DFT results

* Cs₃PuO₄(OH)₂·3H₂O (No. 15), (111) facet, outermost layer H (out of OH), subsurface O (out of OH), H (out of OH), CsH, H, O (out of OH) and H, from the bulk band edges: HSE06 hybrid DFT ionization potential 5.77 eV
* Sb16Se21S3 (P-1), (001) surface, ending in 3 Se over S and 4 Sb, from the bulk band edges: r²SCAN+rVV10 ionization potential 5.35 eV
* θ-aluminum(III) oxide, (001) facet, outermost layer O, subsurface Al, from the bulk band edges: r2SCAN meta-GGA ionization potential 8.37 eV
* barium trisulfide (No. 113), (101) facet, outermost layer S, subsurface Ba, from the bulk band edges: r²SCAN+rVV10 ionization potential 4.68 eV
* Cr2 K2 O8 Sr1 (No. 166), (01-15) facet, outermost layer O, subsurface 2 O, from the bulk band edges: HSE06 hybrid DFT ionization potential 7.93 eV
* Bi1 O6 Ta1 Ti1 (No. 163), (10-10) facet, outermost layer half a plane of Bi₂O₄, subsurface TiTa, from the bulk band edges: r2SCAN meta-GGA ionization potential 5.52 eV
* chalcopyrite silver aluminum ditelluride, (101) facet, outermost layer Ag, subsurface Te, from the bulk band edges: HSE06 hybrid DFT ionization potential 5.54 eV
* N2 Sc1 Y1 (No. 166), (21-34) facet, outermost layer N2 Sc1 Y1, subsurface N2 Sc1 Y1, from the bulk band edges: r2SCAN meta-GGA ionization potential 3.37 eV
* Ca3 Co1 Ir1 O6 (No. 167), (01-12) facet, outermost layer O, subsurface CaCo, from the bulk band edges: r2SCAN meta-GGA ionization potential 4.31 eV
* Cu1 Hf1 S4 Y1 (No. 74), (001) facet, outermost layer Hf₂S₄, subsurface Cu, from the bulk band edges: r2SCAN meta-GGA ionization potential 5.42 eV
* hexagonal tungsten silicide, (10-10) facet, outermost layer half a plane of Si, subsurface W, from the bulk band edges: HSE06 hybrid DFT ionization potential 4.30 eV
* chalcopyrite silver thioaluminate, (101) facet, outermost layer S, subsurface Al, from the bulk band edges: r2SCAN meta-GGA ionization potential 6.46 eV
* strontium nickel tungstate (No. 87), (001) facet, outermost layer Sr₂O₂, subsurface NiWO₄, from the bulk band edges: r²SCAN+U ionization potential 4.43 eV
* Al1 Cr1 F6 (No. 148), (01-12) facet, outermost layer F, subsurface 2 F, from the bulk band edges: HSE06 hybrid DFT ionization potential 11.05 eV
* Sn2IF3 (Cmcm), (100) surface, ending in half a plane of Sn2IF3 over Sn2IF3, from the bulk band edges: r2SCAN meta-GGA ionization potential 5.59 eV
* Cl1 O3 Pb1 V1 (No. 62), (100) facet, outermost layer Pb, subsurface O, from the bulk band edges: HSE06 hybrid DFT ionization potential 6.89 eV
* beta-diboron trioxide (No. 36), (010) facet, outermost layer O, subsurface B, from the bulk band edges: r2SCAN meta-GGA ionization potential 8.27 eV
* Mo1 O7 Y3 (No. 20), (110) facet, outermost layer half a plane of O, subsurface 3 O, Y₂Mo₂, 3 O, 2 O and 2 O, from the bulk band edges: HSE06 hybrid DFT ionization potential 5.49 eV
* C14H10AgN5O3S2 (P2/c), (001) surface, ending in H over N, from the bulk band edges: HSE06 hybrid DFT ionization potential 6.19 eV
* F2 Mn1 Sr2 Te2 (No. 115), (110) facet, outermost layer MnF₂, subsurface Sr₂Te₂, from the bulk band edges: r2SCAN meta-GGA ionization potential 6.33 eV
* Ge5 Se4 Te1 (No. 12), (31-2) facet, outermost layer Ge5 Se4 Te1, subsurface Ge5 Se4 Te1, from the bulk band edges: r2SCAN meta-GGA ionization potential 3.90 eV
* O16 Sn7 Ti1 (No. 71), (110) facet, outermost layer 4 O, subsurface 4 Sn, from the bulk band edges: r2SCAN meta-GGA ionization potential 8.36 eV
* Ag1 Bi1 F4 (No. 123), (100) facet, outermost layer half a plane of AgF₂, subsurface BiF₂, from the bulk band edges: HSE06 hybrid DFT ionization potential 7.58 eV
* K2 Ni1 O2 (No. 139), (001) facet, outermost layer K, subsurface O, from the bulk band edges: HSE06 hybrid DFT ionization potential 4.37 eV